Simulation summary

Crystal & Case & Theory & Remark & log10 of the forward rate constant in s⁻¹ at 200 °C & log10 of the forward rate constant in s⁻¹ at 300 °C & log10 of the forward rate constant in s⁻¹ at 400 °C & log10 of the reverse rate constant in s⁻¹ at 300 °C, per site at unit coverages \\
\hline
N$_2$H$_4$* decomposition to 2 NH$_2$* on the acetylacetonate-covered Ru(0001) surface (1.9 ligands/nm²) & 1.59 nm² cell, acac: acetylacetonate & harmonic transition-state theory on optB88-vdW//rev-vdW-DF2 & the same calculation in rev-vdW-DF2 missed its lab check on clean surfaces' barriers & 8.1 & 9.0 & 9.7 & -1.6 \\
bond scission of adsorbed Mo(CH$_2$CHCHCH$_2$)$_2$ that gives Mo(CH$_2$CHCHCH$_2$)(CH$_2$CHCCH$_2$)* and H* on molybdenum (110) & - & harmonic transition-state theory on rev-vdW-DF2 & this method missed its lab check on barriers; the barrier may be far too high, as the path may not begin at the reactant's lowest pose & 3.6 & 5.3 & 6.5 & 2.0 \\